According to MVS, a neutral indium monovacancy (site 3 of 4) in IrIn5 (Pmma) (supercell of 24 atoms) has a density of electronic states g(E) within roughly 0.4 eV on either side of the Fermi level of 0.374 states/eV per atom.
According to AM05, Hf substituting for Ta in TaIr2Cu (P4/mmm) (1 in 8) has a density of electronic states g(E) within roughly 0.4 eV on either side of the Fermi level of 0.278 states/eV per atom.